barium aluminum silicide (BaAl₂Si₂) (#139), r²SCAN geometry | r²SCAN | a-axis ρ₀λ figure of merit in the constant-mean-free-path approximation 37.2 ×10⁻¹⁶ Ω m² | (ρ₀λ)_c, constant mean free path 43.6 ×10⁻¹⁶ Ω m² | resistivity-mean free path product ρλ in the constant-λ approximation (from the orientationally averaged conductivity) 39.1 ×10⁻¹⁶ Ω m²
magnesium nickel germanide (MgNiGe) (#62) | GGA-PBEsol (remark: not checked against measurements) | a-axis ρ₀λ figure of merit in the constant-mean-free-path approximation 20.4 ×10⁻¹⁶ Ω m² | resistivity–mean free path product for transport along b, constant-λ approximation 10.1 ×10⁻¹⁶ Ω m² | (ρ₀λ)_c, constant mean free path 15.3 ×10⁻¹⁶ Ω m² | directionally averaged resistivity–mean free path product, constant-λ approximation 14.1 ×10⁻¹⁶ Ω m²